Within scalar-relativistic ωB97M-V, an isolated pair of neutral C and Mn atoms (lowest electronic state found, relative to the separate atoms) (remark: not checked against measurements) is found to have an interaction energy ΔE$_{int}$ at 0.8 Å of 53.35 eV, an interaction energy ΔE$_{int}$ at 0.9 Å of 28.40 eV, an interaction energy ΔE$_{int}$ at 1 Å of 14.50 eV, an interaction energy ΔE$_{int}$ at 1.1 Å of 6.617 eV, an interaction energy ΔE$_{int}$ at 1.2 Å of 2.096 eV and an interaction energy ΔE$_{int}$ at 1.3 Å of -0.396 eV.
Within scalar-relativistic LDA, the isolated neutral P–Re diatomic system (lowest-lying state found, measured from the free-atom dissociation limit) (remark: not checked against measurements; lacks spin-orbit coupling, which matters here) is found to have an interaction energy ΔE$_{int}$ at 1.5 Å of 6.550 eV, an interaction energy ΔE$_{int}$ at 1.6 Å of 1.259 eV, an interaction energy ΔE$_{int}$ at 1.8 Å of -3.923 eV and an interaction energy ΔE$_{int}$ at 2 Å of -5.224 eV.
Within scalar-relativistic ωB97M-V, the isolated neutral Rh–I diatomic system (lowest-lying state found, measured from the free-atom dissociation limit) (remark: not checked against measurements) is found to have an interaction energy ΔE$_{int}$ at 0.35 Å of 8966.8 eV, an interaction energy ΔE$_{int}$ at 0.4 Å of 6197.8 eV, an interaction energy ΔE$_{int}$ at 0.45 Å of 4484.8 eV, an interaction energy ΔE$_{int}$ at 0.5 Å of 3337.7 eV, an interaction energy ΔE$_{int}$ at 0.6 Å of 1901.1 eV and an interaction energy ΔE$_{int}$ at 0.7 Å of 1097.3 eV.
an isolated pair of neutral O and Sr atoms (lowest electronic state found, relative to the separate atoms) was studied in scalar-relativistic LDA (remark: not checked against measurements), where its interaction energy ΔE$_{int}$ at 1 Å equals 39.93 eV, its interaction energy ΔE$_{int}$ at 1.1 Å equals 21.80 eV, its interaction energy ΔE$_{int}$ at 1.2 Å equals 11.07 eV, its interaction energy ΔE$_{int}$ at 1.3 Å equals 4.463 eV, its interaction energy ΔE$_{int}$ at 1.4 Å equals 0.223 eV and its interaction energy ΔE$_{int}$ at 1.5 Å equals -2.534 eV.
the isolated neutral As–Te diatomic system (lowest-lying state found, measured from the free-atom dissociation limit) was studied in scalar-relativistic ωB97M-V (remark: not checked against measurements), where its interaction energy ΔE$_{int}$ at 0.8 Å equals 512.1 eV, its interaction energy ΔE$_{int}$ at 0.9 Å equals 313.5 eV, its interaction energy ΔE$_{int}$ at 1 Å equals 196.4 eV, its interaction energy ΔE$_{int}$ at 1.1 Å equals 126.6 eV, its interaction energy ΔE$_{int}$ at 1.2 Å equals 83.20 eV and its interaction energy ΔE$_{int}$ at 1.3 Å equals 55.00 eV.
Within scalar-relativistic Hartree-Fock, the isolated neutral K–W diatomic system (lowest-lying state found, measured from the free-atom dissociation limit) (remark: not checked against measurements; lacks spin-orbit coupling, which matters here) is found to have an interaction energy ΔE$_{int}$ at 1 Å of 151.9 eV, an interaction energy ΔE$_{int}$ at 1.1 Å of 101.1 eV, an interaction energy ΔE$_{int}$ at 1.2 Å of 68.72 eV, an interaction energy ΔE$_{int}$ at 1.3 Å of 47.78 eV, an interaction energy ΔE$_{int}$ at 1.4 Å of 33.34 eV and an interaction energy ΔE$_{int}$ at 1.5 Å of 23.38 eV.
Within scalar-relativistic CCSD(T), the isolated neutral Ge–Pt diatomic system (lowest-lying state found, measured from the free-atom dissociation limit) (remark: not checked against measurements) is found to have an interaction energy ΔE$_{int}$ at 0.9 Å of 314.1 eV.
the isolated neutral Cl–Pd diatomic system (lowest-lying state found, measured from the free-atom dissociation limit) was studied in scalar-relativistic CCSD(T) (remark: not checked against measurements), where its interaction energy ΔE$_{int}$ at 1.3 Å equals 25.48 eV, its interaction energy ΔE$_{int}$ at 1.4 Å equals 15.30 eV, its interaction energy ΔE$_{int}$ at 1.5 Å equals 8.613 eV, its interaction energy ΔE$_{int}$ at 1.6 Å equals 4.235 eV, its interaction energy ΔE$_{int}$ at 1.8 Å equals -0.403 eV and its interaction energy ΔE$_{int}$ at 2 Å equals -2.284 eV.
the isolated neutral Na–Ta diatomic system (lowest-lying state found, measured from the free-atom dissociation limit) was studied in scalar-relativistic ωB97M-V (remark: not checked against measurements), where its interaction energy ΔE$_{int}$ at 0.25 Å equals 7663.1 eV, its interaction energy ΔE$_{int}$ at 0.3 Å equals 4897.7 eV, its interaction energy ΔE$_{int}$ at 0.35 Å equals 3247.5 eV, its interaction energy ΔE$_{int}$ at 0.4 Å equals 2245.0 eV, its interaction energy ΔE$_{int}$ at 0.45 Å equals 1602.3 eV and its interaction energy ΔE$_{int}$ at 0.5 Å equals 1165.5 eV.
Within scalar-relativistic ωB97M-V, the isolated neutral Pd–La diatomic system (lowest-lying state found, measured from the free-atom dissociation limit) (remark: not checked against measurements) is found to have an interaction energy ΔE$_{int}$ at 1.4 Å of 36.76 eV, an interaction energy ΔE$_{int}$ at 1.5 Å of 21.83 eV, an interaction energy ΔE$_{int}$ at 1.6 Å of 12.31 eV, an interaction energy ΔE$_{int}$ at 1.8 Å of 2.415 eV, an interaction energy ΔE$_{int}$ at 2 Å of -1.302 eV and an interaction energy ΔE$_{int}$ at 2.2 Å of -2.482 eV.
Within scalar-relativistic MP2, the isolated neutral H–Xe diatomic system (lowest-lying state found, measured from the free-atom dissociation limit) (remark: not checked against measurements) is found to have an interaction energy ΔE$_{int}$ at 0.25 Å of 720.5 eV, an interaction energy ΔE$_{int}$ at 0.3 Å of 486.3 eV, an interaction energy ΔE$_{int}$ at 0.35 Å of 339.0 eV, an interaction energy ΔE$_{int}$ at 0.4 Å of 244.4 eV, an interaction energy ΔE$_{int}$ at 0.45 Å of 181.9 eV and an interaction energy ΔE$_{int}$ at 0.5 Å of 139.0 eV.
the isolated neutral Lu–Tl diatomic system (lowest-lying state found, measured from the free-atom dissociation limit) was studied in scalar-relativistic PBE0 (remark: not checked against measurements; lacks spin-orbit coupling, which matters here), where its interaction energy ΔE$_{int}$ at 1.2 Å equals 132.5 eV, its interaction energy ΔE$_{int}$ at 1.3 Å equals 87.93 eV, its interaction energy ΔE$_{int}$ at 1.4 Å equals 59.12 eV, its interaction energy ΔE$_{int}$ at 1.5 Å equals 39.96 eV, its interaction energy ΔE$_{int}$ at 1.6 Å equals 27.03 eV and its interaction energy ΔE$_{int}$ at 1.8 Å equals 12.21 eV.
Within scalar-relativistic Hartree-Fock, an isolated pair of neutral N and Te atoms (lowest electronic state found, relative to the separate atoms) (remark: not checked against measurements) is found to have an interaction energy ΔE$_{int}$ at 1 Å of 70.60 eV, an interaction energy ΔE$_{int}$ at 1.1 Å of 44.57 eV, an interaction energy ΔE$_{int}$ at 1.2 Å of 26.94 eV, an interaction energy ΔE$_{int}$ at 1.3 Å of 15.73 eV, an interaction energy ΔE$_{int}$ at 1.4 Å of 8.858 eV and an interaction energy ΔE$_{int}$ at 1.5 Å of 4.772 eV.
Within scalar-relativistic Hartree-Fock, the isolated neutral Rh–Cd diatomic system (lowest-lying state found, measured from the free-atom dissociation limit) (remark: not checked against measurements) is found to have an interaction energy ΔE$_{int}$ at 0.35 Å of 8495.6 eV, an interaction energy ΔE$_{int}$ at 0.4 Å of 5831.3 eV, an interaction energy ΔE$_{int}$ at 0.45 Å of 4181.9 eV, an interaction energy ΔE$_{int}$ at 0.5 Å of 3100.5 eV, an interaction energy ΔE$_{int}$ at 0.6 Å of 1774.6 eV and an interaction energy ΔE$_{int}$ at 0.7 Å of 1017.6 eV.
the isolated neutral V–Br diatomic system (lowest-lying state found, measured from the free-atom dissociation limit) was studied in scalar-relativistic ωB97M-V (remark: not checked against measurements), where its interaction energy ΔE$_{int}$ at 0.6 Å equals 763.1 eV, its interaction energy ΔE$_{int}$ at 0.7 Å equals 468.4 eV, its interaction energy ΔE$_{int}$ at 0.8 Å equals 294.5 eV, its interaction energy ΔE$_{int}$ at 0.9 Å equals 185.7 eV, its interaction energy ΔE$_{int}$ at 1 Å equals 117.9 eV and its interaction energy ΔE$_{int}$ at 1.1 Å equals 75.88 eV.
Within scalar-relativistic MP2, an isolated pair of neutral V and Bi atoms (lowest electronic state found, relative to the separate atoms) (remark: not checked against measurements; lacks spin-orbit coupling, which matters here; less sure, as one determinant describes the pair poorly) is found to have an interaction energy ΔE$_{int}$ at 1.4 Å of 38.66 eV and an interaction energy ΔE$_{int}$ at 2.4 Å of -0.688 eV.